DFT results

C2 Ta1 W1 (space group P-6, No. 174) by PET-OMAD-S (machine-learned potential) -> formation energy -0.03 eV/atom
Mo3Te2Se4, sheet by PET-OMAD-S (machine-learned potential) -> formation energy -0.54 eV/atom
Ga1 In1 Se2 (space group Pm, No. 6) by LDA (remark: doubtful: it includes the strain energy of another functional's geometry) -> formation energy -0.50 eV/atom
Mg1 Te5 Zn4 (space group R3m, No. 160) by PBE -> formation energy -0.54 eV/atom
Al3 As4 In2 P1 (space group Imm2, No. 44) by r2SCAN (remark: doubtful: it includes the strain energy of another functional's geometry) -> formation energy -0.54 eV/atom
As4 Cd1 In4 S1 (space group R3m, No. 160) by PBE -> formation energy -0.31 eV/atom
WMoS2Se2 (space group Pm) by PBE+D3(BJ) -> formation energy -0.79 eV/atom
C1 Hf2 O1 (space group R-3m, No. 166) by MACE-MPA-0 (machine-learned potential) -> formation energy -1.88 eV/atom
Al1 O3 Ti1 (space group R3c, No. 161) by r2SCAN (remark: doubtful: it includes the strain energy of another functional's geometry) -> formation energy -3.12 eV/atom
SiGe2N4 (space group I-42d) by r2SCAN+D3(BJ) (remark: doubtful: it includes the strain energy of another functional's geometry) -> formation energy -0.53 eV/atom
Mg5Al2 (space group C2/m) by r2SCAN (remark: doubtful: it includes the strain energy of another functional's geometry) -> formation energy 0.02 eV/atom
Bi1 Sb1 Se1 Te2 (space group R3m, No. 160) by SevenNet-l3i5+D3(BJ) (machine-learned potential) -> formation energy -0.26 eV/atom